r2SCAN ΔSCF gives a Zn atom (neighbours O at 1.90, 2.03 and 2.06 Å; H at 1.70 Å; nearest metal Zn at 2.83 Å; 1.7 Å from the defect) at two interstitial H from a split H2 (charge 0; as one H on metal and a hydroxyl; the metals nearest to either H are Zn at 1.7 Å, In at 2.1 Å, In at 2.6 Å, In at 2.8 Å and In at 2.9 Å) in amorphous indium zinc oxide with an atomic In:Zn ratio of 2:1 (remark: not checked against measurements; a learned potential made the glass) a core-electron binding energy shift ΔCEBE of Zn 2p from the Zn mean in the defect-free film of 0.12 eV.
LAK ΔSCF on r2SCAN geometries predicts that the nearest metal to an H on metal at an O vacancy holding one H (charge +1) in amorphous indium zinc oxide with an atomic In:Zn ratio of 1:2 (remark: not checked against measurements; a learned potential made the glass; without the cell's charged background, about 0.2 eV higher per unit of positive charge; some sites include a lasting rearrangement of the glass) has an average Zn 2p chemical shift at 18 zinc sites from the mean zinc binding energy in the defect-free film of 0.33 eV, a Zn 2p CLS (min. of 18 Zn sites, site BE minus average Zn BE in the defect-free film) of -0.04 eV and a highest Zn 2p core-level shift among 18 Zn sites, relative to the mean Zn 2p binding energy of the defect-free film of 0.67 eV.
LAK ΔSCF on r2SCAN geometries predicts that a Zn atom (neighbours O at 1.92, 1.98 and 1.99 Å; H at 1.63 Å; nearest metal In at 3.15 Å; 1.63 Å from the defect) at interstitial H (charge -1; as H on metal; nearest metals Zn at 1.6 Å, In at 1.9 Å, In at 2.3 Å, Zn at 3.0 Å and Zn at 3.5 Å) in amorphous indium gallium zinc oxide with an atomic ratio of In:Ga:Zn = 3:1:1 (remark: not checked against measurements; a learned potential made the glass; usually not the lowest form at this charge; without the cell's charged background, about 0.2 eV higher per unit of positive charge) has a core-electron binding energy shift ΔCEBE of Zn 2p from the Zn mean in the defect-free film of 0.05 eV.
r2SCAN ΔSCF gives a Zn atom (neighbours O at 1.83, 1.86 and 1.90 Å; nearest metal Ga at 3.10 Å; 2.39 Å from the defect) at an O vacancy (charge +2; the missing O was bonded to 1 In, 1 Ga and 1 Zn; nearest metals Zn at 2.4 Å, Ga at 2.8 Å, In at 2.9 Å, Ga at 3.1 Å and Ga at 3.2 Å) in amorphous indium gallium zinc oxide with an atomic ratio of In:Ga:Zn = 1:2:1 (remark: not checked against measurements; a learned potential made the glass; without the cell's charged background, about 0.2 eV higher per unit of positive charge) a core-electron binding energy shift ΔCEBE of Zn 2p from the Zn mean in the defect-free film of 0.86 eV.
r2SCAN ΔSCF gives a Zn atom (neighbours O at 2.03, 2.03 and 2.05 Å; H at 1.54 Å; nearest metal Zn at 2.67 Å; 1.54 Å from the defect) at an O vacancy with one H 2.2 Å away (charge -1; as H on metal; the missing O was bonded to 1 In and 3 Zn; the metals nearest to the vacant site are Zn at 1.5 Å, In at 1.9 Å, Zn at 2.4 Å, Zn at 2.5 Å and Zn at 3.7 Å) in amorphous indium gallium zinc oxide with an atomic ratio of In:Ga:Zn = 2:1:2 (remark: not checked against measurements; a learned potential made the glass; metals trap two of the electrons, and in HSE06 such forms are almost never as stable as charge +1; without the cell's charged background, about 0.2 eV higher per unit of positive charge) a core-electron binding energy shift ΔCEBE of Zn 2p from the Zn mean in the defect-free film of 0.16 eV.
PBEsol ΔSCF on r2SCAN geometries gives an indium atom occupying a zinc lattice site next to a vacancy on the selenium sublattice in zincblende ZnSe [F-43m, No. 216] (charge -1, atom: Zn with 1 Zn at 2.48 Å and 3 Se at 2.51 to 2.90 Å, 2.0 Å from the defect) (remark: such values missed their lab check, which had only other elements) a ΔE_B(Zn 2p) relative to the perfect crystal of -0.72 eV.
PBEsol ΔSCF on r2SCAN geometries predicts that a zinc atom occupying a gallium lattice site next to a fluorine interstitial in wurtzite GaN (charge 0, atom: Zn with 3 N at 1.93 to 1.99 Å, 1 F at 1.94 Å and 1 Ga at 2.73 Å, part of the defect) (remark: such values missed their lab check, which had only other elements) has a Zn 2p XPS chemical shift vs. Zn on the Ga site (q = -1) of 1.04 eV.
LAK ΔSCF on r2SCAN geometries gives a Zn atom (neighbours O at 1.98, 2.00 and 2.05 Å; H at 1.62 Å; nearest metal Zn at 3.00 Å; 1.62 Å from the defect) at an O vacancy with one H 2.9 Å away (charge -1; as H on metal; the missing O was bonded to 1 Ga and 2 Zn; the metals nearest to the vacant site are Ga at 1.5 Å, Zn at 1.7 Å, Zn at 1.8 Å, Zn at 2.7 Å and Ga at 3.3 Å) in amorphous indium gallium zinc oxide with an atomic ratio of In:Ga:Zn = 1:3:6 (remark: not checked against measurements; a learned potential made the glass; metals trap two of the electrons, and in HSE06 such forms are almost never as stable as charge +1; without the cell's charged background, about 0.2 eV higher per unit of positive charge) a core-electron binding energy shift ΔCEBE of Zn 2p from the Zn mean in the defect-free film of -0.09 eV.
HSE06 ΔSCF on r2SCAN geometries gives a Zn atom (neighbours O at 1.86, 1.99 and 2.07 Å; H at 1.67 Å; nearest metal Zn at 2.56 Å; 1.67 Å from the defect) at an O vacancy holding two H (charge 0; as two H on metals; the missing O was bonded to 1 Ga and 3 Zn; nearest metals Zn at 2.0 Å, Ga at 2.2 Å, Zn at 2.3 Å, Zn at 2.3 Å and Ga at 3.3 Å) in amorphous Ga-Zn oxide (Ga:Zn = 1:2) (remark: not checked against measurements; a learned potential made the glass) a core-electron binding energy shift ΔCEBE of Zn 2p from the Zn mean in the defect-free film of 0.44 eV.
LAK ΔSCF on r2SCAN geometries gives a Zn atom (neighbours O at 1.91, 1.96 and 2.17 Å; H at 1.59 Å; nearest metal In at 2.96 Å; 1.59 Å from the defect) at two interstitial H from a split H2 (charge 0; as one H on metal and a hydroxyl; the metals nearest to either H are Zn at 1.6 Å, Ga at 2.4 Å, Zn at 2.5 Å, Ga at 2.6 Å and Zn at 2.7 Å) in amorphous InGaZnO4 with a low mass density of 5.53 g cm⁻³ (remark: not checked against measurements; a learned potential made the glass) a core-electron binding energy shift ΔCEBE of Zn 2p from the Zn mean in the defect-free film of -0.36 eV.
r2SCAN ΔSCF predicts that a titanium atom occupying an indium lattice site next to a zinc atom occupying an indium lattice site in bixbyite In2O3 (charge 0, on the In site with 6 O at 2.18 Å and the In site with 6 O at 2.13 to 2.23 Å, atom: Zn with 5 O at 2.01 to 2.50 Å, part of the defect) (remark: such values missed their lab check, which had only other elements) has a Zn 2p XPS chemical shift vs. Zn on the In site (q = -1) of 0.66 eV, an initial-state contribution to the Zn 2p core-level shift relative to substitutional Zn on the In site in charge state -1 of 0.78 eV and a final-state contribution to the Zn 2p core-level shift relative to Zn on the In site in charge state -1 of -0.12 eV.
HSE06 ΔSCF on r2SCAN geometries gives a Zn atom (neighbours O at 1.94, 1.94, 1.96 and 2.17 Å; nearest metal In at 2.97 Å; 2.18 Å from the defect) at an O vacancy (charge +2; the missing O was bonded to 2 In and 2 Zn; nearest metals Zn at 2.2 Å, In at 2.3 Å, In at 2.5 Å, Zn at 2.5 Å and In at 3.4 Å) in amorphous indium gallium zinc oxide with an atomic ratio of In:Ga:Zn = 10:1:1 (remark: not checked against measurements; a learned potential made the glass; without the cell's charged background, about 0.2 eV higher per unit of positive charge) a core-electron binding energy shift ΔCEBE of Zn 2p from the Zn mean in the defect-free film of 0.38 eV.
LAK ΔSCF on r2SCAN geometries gives a Zn atom (with a share of the trapped electrons; neighbours O at 2.03, 2.08 and 2.10 Å; nearest metal Zn at 2.44 Å; 1.54 Å from the defect) at an O vacancy (charge 0; the missing O was bonded to 4 Zn; nearest metals Zn at 1.5 Å, Zn at 1.7 Å, Zn at 2.4 Å, Zn at 2.9 Å and Zn at 3.0 Å) in amorphous gallium zinc oxide with an atomic Ga:Zn ratio of 1:5 (remark: not checked against measurements; a learned potential made the glass; includes a lasting rearrangement of the glass) a core-electron binding energy shift ΔCEBE of Zn 2p from the Zn mean in the defect-free film of -0.24 eV.
HSE06 ΔSCF gives a Zn atom (bonded to 3 O at 1.94 to 2.05 Å and 1 N at 2.21 Å; bonded to the added N; 0.3 Å into the amorphous InGaZn4O7 from the interface) at an O vacancy with 2 N in place of 2 O beside it (charge +5; spin moment 1 μB; 0.9 Å into the amorphous Al2O3 from the interface) in a stack of amorphous Al2O3 on amorphous InGaZn4O7 (remark: atoms' shifts narrowly missed their lab check; one small model of the interface; the mean of any spin-split line; includes a wider rearrangement of the stack; atoms move off their sites) a ΔBE(Zn 2p) vs. the interior mean of defect-free amorphous InGaZn4O7 of 1.72 eV.
HSE06 ΔSCF predicts that a Zn atom (bonded to 3 O at 1.90 to 2.07 Å and 1 N at 2.00 Å; bonded to the added N; 1.1 Å into the amorphous InGaZnO4 from the interface) at an O vacancy with added N (charge -1; at the interface) in a stack of amorphous SiO2 on amorphous InGaZnO4 (remark: atoms' shifts narrowly missed their lab check; one small model of the interface; includes a wider rearrangement of the stack) has a ΔBE(Zn 2p) vs. the interior mean of defect-free amorphous InGaZnO4 of -0.48 eV.
r2SCAN ΔSCF predicts that a Zn atom (neighbours O at 1.93, 1.97 and 2.00 Å; H at 1.68 Å; nearest metal Zn at 2.77 Å; 1.68 Å from the defect) at an O vacancy holding one H (charge +1; as H on metal; the missing O was bonded to 1 In and 2 Zn; nearest metals Zn at 1.7 Å, Zn at 1.9 Å, In at 2.2 Å, Zn at 3.3 Å and Zn at 3.5 Å) in amorphous indium zinc oxide with an atomic In:Zn ratio of 1:1 (remark: not checked against measurements; a learned potential made the glass; without the cell's charged background, about 0.2 eV higher per unit of positive charge) has a core-electron binding energy shift ΔCEBE of Zn 2p from the Zn mean in the defect-free film of 1.01 eV.
HSE06 ΔSCF gives a Zn atom (bonded to 4 O at 1.97 to 2.03 Å; 1.9 Å from the defect's centre; 4.1 Å into the amorphous InGaZnO4 from the interface) at an O vacancy (charge +2; 3.9 Å into the amorphous InGaZnO4 from the interface) in a stack of amorphous Al2O3 on amorphous InGaZnO4 (remark: atoms' shifts narrowly missed their lab check; one small model of the interface; includes a wider rearrangement of the stack; an unsure alignment) a ΔBE(Zn 2p) vs. the interior mean of defect-free amorphous InGaZnO4 of 0.58 eV.
LAK ΔSCF on r2SCAN geometries predicts that a Zn atom (neighbours O at 1.92, 1.98 and 2.01 Å; H at 1.75 Å; nearest metal Zn at 2.68 Å; 1.75 Å from the defect) at an O vacancy holding one H (charge -1; as H on metal; the missing O was bonded to 1 In and 3 Zn; nearest metals Zn at 2.0 Å, Zn at 2.2 Å, In at 2.2 Å, Zn at 2.4 Å and Zn at 3.2 Å) in amorphous indium gallium zinc oxide with an atomic ratio of In:Ga:Zn = 2:1:3 (remark: not checked against measurements; a learned potential made the glass; it may ionize in a larger cell; metals trap two of the electrons, and in HSE06 such forms are almost never as stable as charge +1; without the cell's charged background, about 0.2 eV higher per unit of positive charge) has a core-electron binding energy shift ΔCEBE of Zn 2p from the Zn mean in the defect-free film of -0.05 eV.
r2SCAN ΔSCF gives a Zn atom (with a share of the trapped electrons; neighbours O at 1.94, 1.99 and 2.08 Å; nearest metal Zn at 2.43 Å; 4.3 Å from the defect) at an O vacancy holding one H (charge -1; as H on metal; the missing O was bonded to 2 Ga and 2 Zn; nearest metals Ga at 1.8 Å, Zn at 2.2 Å, Ga at 2.4 Å, Zn at 3.3 Å and Ga at 3.6 Å) in amorphous indium gallium zinc oxide with an atomic ratio of In:Ga:Zn = 1:3:2 (remark: not checked against measurements; a learned potential made the glass; metals trap two of the electrons, and in HSE06 such forms are almost never as stable as charge +1; without the cell's charged background, about 0.2 eV higher per unit of positive charge) a core-electron binding energy shift ΔCEBE of Zn 2p from the Zn mean in the defect-free film of -0.26 eV.
LAK ΔSCF on r2SCAN geometries gives a Zn atom (with a share of the trapped electrons; neighbours O at 1.90, 1.97 and 2.03 Å; nearest metal Ga at 2.46 Å; 1.51 Å from the defect) at an O vacancy (charge 0; the missing O was bonded to 2 Ga and 1 Zn; nearest metals Zn at 1.5 Å, Ga at 1.6 Å, Ga at 1.8 Å, Ga at 3.1 Å and Ga at 3.3 Å) in amorphous gallium zinc oxide with an atomic Ga:Zn ratio of 2:1 (remark: not checked against measurements; a learned potential made the glass) a core-electron binding energy shift ΔCEBE of Zn 2p from the Zn mean in the defect-free film of -0.01 eV.
HSE06 ΔSCF on r2SCAN geometries gives a Zn atom (with a share of the trapped electrons; neighbours O at 1.90, 2.10 and 2.14 Å; nearest metal Zn at 2.44 Å; 2.01 Å from the defect) at an O vacancy (charge 0; the missing O was bonded to 1 In and 3 Zn; nearest metals Zn at 1.5 Å, Zn at 2.0 Å, Zn at 2.4 Å, In at 2.5 Å and Zn at 3.1 Å) in amorphous indium zinc oxide with an atomic In:Zn ratio of 1:5 (remark: not checked against measurements; a learned potential made the glass) a core-electron binding energy shift ΔCEBE of Zn 2p from the Zn mean in the defect-free film of -0.08 eV.
r2SCAN ΔSCF predicts that a Zn atom (with a share of the trapped electrons; neighbours O at 1.96, 2.01 and 2.13 Å; nearest metal Zn at 2.41 Å; 2.05 Å from the defect) at an O vacancy with one H 2.2 Å away (charge -1; as H on metal; the missing O was bonded to 1 Ga and 3 Zn; the metals nearest to the vacant site are Zn at 1.5 Å, Zn at 1.9 Å, Zn at 2.1 Å, Ga at 2.3 Å and Ga at 3.4 Å) in amorphous Ga-Zn oxide (Ga:Zn = 1:1) (remark: not checked against measurements; a learned potential made the glass; the structure isn't a minimum in HSE06; metals trap two of the electrons; without the cell's charged background, about 0.2 eV higher per unit of positive charge) has a core-electron binding energy shift ΔCEBE of Zn 2p from the Zn mean in the defect-free film of -0.16 eV.
PBEsol ΔSCF on HSE06 geometries predicts that a Zn atom (bonded to 4 O at 1.91 to 2.17 Å; 2.3 Å from the defect's centre; 0.2 Å into the amorphous HfO2 from the interface) at interstitial H (charge +1; 1.0 Å into the amorphous InGaZnO4 from the interface) in a stack of amorphous HfO2 film on amorphous InGaZnO4 (remark: atoms' shifts narrowly missed their lab check; one small model of the interface; the band offset between the layers probably has the wrong sign) has a ΔBE(Zn 2p) vs. the interior mean of defect-free amorphous InGaZnO4 of -0.24 eV, an initial-state part of ΔE_B(Zn 2p) w.r.t. the mean E_B of interior sites in amorphous InGaZnO4 with the defect absent of -0.08 eV and a final-state relaxation component of the zinc 2p photoemission shift from the average line inside the amorphous InGaZnO4 before the defect is introduced of -0.16 eV.